Calculated properties

At the MS0 level, ordered Ni₂Ge₀.₅Si₀.₅ (P4/mmm) shows an average volume per atom of 12.5 Å³ per atom. At the r²SCAN+D4 level, Cu₂TeI₆ (R-3) shows an average volume per atom of 35.7 Å³ per atom. At the DFT (PBEsol) level, DyFe₂O₆ (P-31m) shows an average volume per atom of 10.7 Å³ per atom. At the r2SCAN meta-GGA level, Ag3SF2 (C2/m) shows an average volume per atom of 15.9 Å³ per atom.